Task: estimate the DD-r2SCANH with spin-orbit coupling result for Be2BaAs2 (P-3m1, no. 164).
Answer: excess of the least direct gap over the band gap by DD-r2SCANH 0.46 eV

Task: estimate the DD-r2SCANH result for V2O5 (P4/n, no. 85).
Answer: excess of the least direct gap over the band gap by DD-r2SCANH 0.00 eV

Q: What does DD-r2SCANH with spin-orbit coupling give for Sn2ZrO6 (Cmmm, no. 65)?
A: The excess of the least direct gap over the band gap by DD-r2SCANH is 0.00 eV.

Q: What does DD-r2SCANH with spin-orbit coupling give for Lu2O3 (R-3c, no. 167)?
A: The excess of the least direct gap over the band gap by DD-r2SCANH is 0.00 eV.